crystal  case  functional  remark  mean length of the stretching bonds [Å]
hydroxylated α-cristobalite SiO₂(101) (single silanols, 4.9 OH/nm²)  band of the O-H stretch of weakly hydrogen-bonded OH bonded to Hf and Si (one mode per cell) at the reacting site after the step In-O-H* + HfCl4 → In-O-HfCl3* + HCl (earlier: InMe3 binds at O-H and loses Me as CH4, then H2O replaces the grafted group's Me with OH, releasing CH4 (twice)), computational cell 1.6 nm² in area  rev-vdW-DF2  the product may have lower forms  1.000